Calculated properties

1. monoclinic Y2ZnSnO6 (space group C2/m), pressure: 7.5 GPa: DD-RSH-CAM computed bandgap 5.91 eV